{"compound": "Ag₄Bi₃InS₈", "space_group": "R3̄m, No. 166", "method": "DFT (r2SCAN)", "Ag 4d partial density of states at the Fermi level per eV per Ag atom": 0.028, "Bi 6s partial density of states at the Fermi level per eV per Bi atom": 0.017, "Bi 6p partial density of states at the Fermi level per eV per Bi atom": 0.002, "In 5s partial density of states at the Fermi level per eV per In atom": 0.027, "In 5p partial density of states at the Fermi level per eV per In atom": 0.003, "S 3p partial density of states at the Fermi level per eV per S atom": 0.051}